## Be1 S5 Zn4 (space group I-4m2, #119), zinc-on-beryllium antisite (Zn_Be), at the chemical potential limit most favorable to the defect
r2SCAN with HSE06 band edges results
remark: Its formation energy is below zero at every Fermi level, so either the crystal takes up this defect in bulk, or a competing phase that would limit it isn't listed
ΔH_f (E_F = E_VBM + E_g/2): -0.23 eV

## dolomite calcium magnesium carbonate, substitutional fluorine on the oxygen site (F_O), at the chemical potential limit most favorable to the defect
r2SCAN with HSE06 band edges results
ΔH_f (E_F = E_VBM + E_g/2): 2.47 eV

## magnesium metasilicate ilmenite, substitutional aluminum on the magnesium site (Al_Mg), at the chemical potential limit most favorable to the defect
r2SCAN with HSE06 band edges results
remark: further charges may be stable
ΔH_f (E_F = E_VBM + E_g/2): 0.26 eV

## Cu2 Te3 Zr1 (space group C2/m, #12), substitutional fluorine on the tellurium site (F_Te), 4i site, fractional coordinates 0.42, 0, 0.64, growth regime where this defect forms most readily
r2SCAN+rVV10 with HSE06 band edges results
ΔH_f (E_F = E_VBM + E_g/2): 1.95 eV

## CdSO4·H2O (space group P21/c), Ag on Cd's site, in the growth that favours it most
r2SCAN with HSE06 band edges results
ΔH_f (E_F = E_VBM + E_g/2): 0.21 eV

## CdZn4Te4Se (space group Imm2), N on Se's site, in the growth that favours it most
r2SCAN+rVV10 with HSE06 band edges results
ΔH_f (E_F = E_VBM + E_g/2): 1.64 eV

## orthorhombic SZO (space group Pnma, #62), substitutional chlorine on the oxygen site (Cl_O), 4c site (0.48, 0.25, 0.57), most favorable growth conditions for this defect
r2SCAN with HSE06 band edges results
remark: further charges may be stable
ΔH_f (E_F = E_VBM + E_g/2): 0.49 eV

## B2 In1 O6 Sc1 (space group R-3, #148), scandium-site vacancy (V_Sc), at the chemical potential limit most favorable to the defect
r2SCAN with HSE06 band edges results
ΔH_f (E_F = E_VBM + E_g/2): 4.00 eV